{"compound": "orthorhombic CrIr", "space_group": "Cmmm", "method": "HSE03", "calculated VBM–CBM gap [eV]": 0.00}
{"compound": "monoclinic Pt3S2Se2Te2", "space_group": "Cm", "system": "neutral Te monovacancy (V_Te) (site 2 of 2), 36-atom simulation cell", "method": "HSE06+D3(BJ)", "mean density of states in a window of roughly ±0.4 eV centred on EF [states/eV per atom]": 0.200}
{"compound": "rhombohedral Ag2TeCl6", "space_group": "R-3", "system": "2D sheet, 2 monolayers", "method": "PBEsol+D3(BJ)", "orientationally averaged effective hole mass (harmonic average) [m_e]": 2.128}
{"compound": "monoclinic Y6AuAg5", "space_group": "P2/m", "method": "HSE06", "mean density of states in a window of roughly ±0.4 eV centred on EF [states/eV per atom]": 0.546}
{"compound": "tetragonal YPdAl5", "space_group": "P4/mmm", "system": "Zn-for-Pd substitution (Zn_Pd), 1 out of 4", "method": "HSE06", "substitution energy E_sub [eV]": 3.11}
{"compound": "hexagonal BaPd3Ga2", "space_group": "P6/mmm", "system": "Al-for-Ga substitution (Al_Ga), 1 out of 12", "method": "r2SCAN", "substitution energy E_sub [eV]": -0.10}
{"compound": "TiTaMo2", "space_group": "Cmcm", "method": "SOGGA", "mean density of states in a window of roughly ±0.2 eV centred on EF [states/eV per atom]": 1.270}
{"compound": "rhombohedral Sc2Ru3Co", "space_group": "R-3m", "system": "Ni-for-Co substitution (Ni_Co), 1 out of 4", "method": "r2SCAN", "mean density of states in a window of roughly ±0.4 eV centred on EF [states/eV per atom]": 0.848, "spin polarization around the Fermi energy [%]": -16.79, "M_tot per cell [μB]": 2.797, "maximum spin magnetic moment on a single atom [μB]": 1.472}
{"compound": "tetragonal AgCu2SnSe4", "space_group": "I-42m", "system": "neutral Sn monovacancy (V_Sn), vs. pure elements, 32 atoms/cell", "method": "PET-OMAD-S (machine-learned potential)", "formation energy [eV]": 3.16}
{"compound": "orthorhombic PdAu2Ag5", "space_group": "Pbam", "method": "HSE06", "E_form [eV atom⁻¹]": -0.09}
{"compound": "Y5RuIr4", "space_group": "P4/mmm", "method": "MACE-MPA-0 (machine-learned potential)", "lowest optical-branch frequency at the BZ center (negative for an imaginary mode) [cm-1]": 41.38}
{"compound": "MgAl2O4 spinel", "space_group": "Fd-3m", "system": "Y substituting for Mg, 1 in 8", "method": "PBEsol", "remark": "doubtful", "M_tot per cell [μB]": 0.296, "maximum spin magnetic moment on a single atom [μB]": 0.003}
{"compound": "NbRu3Ge2", "space_group": "P4/mmm", "system": "(101) surface, 11.4 Å film", "method": "HSE06", "mean density of states in a window of roughly ±0.2 eV centred on EF [states/eV per atom]": 0.348}
{"compound": "Mg4MnPd5", "space_group": "P4/mmm", "system": "(110) surface, 4.3 Å film", "method": "r2SCAN", "remark": "not the ground state", "magnetic moment [μB/atom]": 0.48}
{"compound": "trigonal Ag8Cu", "space_group": "P-31m", "system": "(0001) slab, 6.9 Å thick film", "method": "BEEF-vdW", "remark": "doubtful", "vacuum work function [eV]": 4.64}
{"compound": "orthorhombic Hf2WTiO8", "space_group": "Cmm2", "system": "(010) slab, 10.1 Å thick film", "method": "r2SCAN", "remark": "doubtful", "spin polarization around the Fermi energy [%]": 98.28, "maximum spin magnetic moment on a single atom [μB]": 0.522}
{"compound": "Pt2PdIn4", "system": "(10-11) film, about 7 Å thick (on the ordered crystal's own axes), with Al for the outermost In", "method": "PBEsol", "calculated VBM–CBM gap [eV]": 0.00}
{"compound": "tetragonal Ti2Al", "space_group": "I4/mmm", "system": "neutral interstitial H (H_i), 27-atom simulation cell", "method": "r2SCAN", "largest atomic shift in the host crystal [Å]": 0.237}
{"compound": "tetragonal Hf2Nb2CN3", "space_group": "P4/mmm", "method": "r2SCAN", "unit cell dimension a [Å]": 4.477, "unit-cell edge length c [Å]": 4.516}
{"compound": "SrBi2ZrO6", "space_group": "R3", "method": "r2SCAN", "unit cell dimension a [Å]": 6.029, "unit-cell edge length c [Å]": 15.09, "ρ [g/cm³]": 7.266, "⟨dNN⟩ [Å]": 2.190, "average distance from Bi to its 6 nearest neighbors [Å]": 2.405}
{"compound": "NaNiSO4F", "space_group": "C2/c", "system": "Li substituting for Na, 1 in 4", "method": "WC", "remark": "not the ground state", "M_tot per cell [μB]": 8, "maximum spin magnetic moment on a single atom [μB]": 1.655}
{"compound": "cubic ScPtAgZn", "space_group": "F-43m", "system": "(110) slab, 9.0 Å thick film", "method": "r2SCAN+rVV10+SOC", "vacuum work function [eV]": 4.17}
{"compound": "hexagonal Zr3IrRh2Zn3", "space_group": "P-62m", "system": "(10-10) slab, 12.6 Å thick film", "method": "r2SCAN", "vacuum work function [eV]": 3.87}
{"compound": "tetragonal Ba2UMnS5O", "space_group": "I4mm", "method": "r2SCAN", "magnetic moment [μB/atom]": 0.50}
{"compound": "tetragonal Sc3VRu4", "space_group": "P4/mmm", "method": "PET-OMat-S (machine-learned potential)", "lowest optical-branch frequency at the BZ center (negative for an imaginary mode) [cm-1]": 64.86}
{"compound": "monoclinic Fe3Co6Ni2Pd4", "space_group": "Cm", "method": "PBEsol", "average distance from Ni to its 12 nearest neighbors [Å]": 2.563, "average distance from Pd to its 12 nearest neighbors [Å]": 2.576}
{"compound": "trigonal TaTi2O6", "space_group": "P-31m", "method": "HSE06", "magnetic moment [μB/atom]": 0.11}
{"compound": "O1-nickel dioxide", "system": "Co-for-Ni substitution (Co_Ni), 1 out of 18", "method": "PBEsol+SOC", "M_tot per cell [μB]": 0.995, "maximum spin magnetic moment on a single atom [μB]": 0.615, "maximum absolute local orbital moment [μB]": 0.004}
{"compound": "Sr7Pd2Ag2", "space_group": "Imm2", "system": "neutral Ag vacancy (7-fold site), 33-atom cell", "method": "HSE06", "mean density of states in a window of roughly ±0.4 eV centred on EF [states/eV per atom]": 0.527}
{"compound": "hexagonal TaNiGa", "space_group": "P-62m", "system": "(10-10) slab, 21.7 Å thick film", "method": "PBEsol", "surface formation energy [J/m^2]": 2.77}
{"compound": "Co4Fe4Pd3PtNi4", "space_group": "C2/m", "method": "HSE06", "calculated VBM–CBM gap [eV]": 0.00}
{"compound": "L12 Ni3Ga", "method": "PBEsol", "mean density of states in a window of roughly ±0.4 eV centred on EF [states/eV per atom]": 1.032, "spin polarization around the Fermi energy [%]": -25.69, "maximum spin magnetic moment on a single atom [μB]": 0.256}